First-principles data

[r2SCAN ΔSCF] hexagonal La2O3 in P-3m1, Ge on La's site next to N on O's site, charge 0, on the O site with 4 La at 2.37 to 2.45 Å, atom: Ge with 1 N at 1.80 Å and 3 O at 1.81 to 1.87 Å, part of the defect (remark: such values missed their lab check): ΔE_B(Ge 2p) relative to Ge_La (q = +1) = -0.78 eV, Ge 2p initial-state CLS vs. Ge_La (q = +1) = -0.54 eV, core-hole screening contribution to the Ge 2p binding-energy shift with respect to substitutional Ge_La with charge +1 = -0.24 eV